DFT results

| crystal | symmetry | system | theory | remark | result |
|---|---|---|---|---|---|
| tetragonal Ru3Zr5 | P4/mmm, No. 123 | uniaxial strain ε = -2.25% along [110] | r2SCAN meta-GGA | - | density of states within about 0.2 eV of the Fermi level 0.640 states/eV per atom; energy relative to the unstrained cell 4.676 meV/atom; uniaxial stress, positive in tension -3.590 GPa |
| rhombohedral VLa2CdO6 | R-3, No. 148 | - | r2SCAN meta-GGA | - | lowest optical phonon at the zone centre (negative if imaginary) -136.6 cm⁻¹ |
| orthorhombic ordered Cs0.2K0.8Cl | Immm, No. 71 | - | PET-OMat-S (machine-learned potential) | - | energy of formation -2.1 eV per atom |
| Ga5Al3Sb4As4 | Amm2 | - | SCAN | - | calculated band gap 0.4 eV |
| D0a Cu3Ti | - | - | DFT-LDA | - | volume 12 Å³ per atom |
| trigonal NbTiZr4N6 | P3m1, No. 156 | - | DFT (PBEsol) | - | volume 11 Å³ per atom |
| tetragonal nickel gallium sulfide (NiGa2S4) | I-4, No. 82 | - | DFT (PBEsol) | - | energy of formation -0.5 eV per atom |
| Cd3HgZn2Se6 | Cm | - | HSEsol | - | calculated band gap 1.2 eV |
| Nb5VIn2 | I4/mmm | - | HSE06 hybrid DFT | - | bulk modulus 153 GPa |
| tetragonal Zr2As | I4/mmm, No. 139 | using the Ti2As cell parameters | r2SCAN meta-GGA | - | density of states within about 0.2 eV of the Fermi level 0.442 states/eV per atom |
| MAX-phase V2GeC | - | - | PET-OMat-S (machine-learned potential) | - | energy of formation -0.5 eV per atom |
| hexagonal Au2TiMgSi2 | P-6m2, No. 187 | - | DFT (PBEsol) | - | net moment 0.0 μB per atom |
| tetragonal NiAuFe | I4mm, No. 107 | - | r2SCAN meta-GGA | - | net moment 1.3 μB per atom |
| tetragonal Ru4Nb5Hf3 | I4/mmm, No. 139 | uniaxial strain ε = -2% along [001] | r2SCAN meta-GGA | - | mean transverse strain 0.663 % |
| MgTiF6 | C2/m | - | DFT (PBEsol) | without LO-TO splitting | top optical phonon 665 cm⁻¹ |
| In4GaPSb4 | R3m | - | r2SCAN meta-GGA | - | bulk modulus 48 GPa |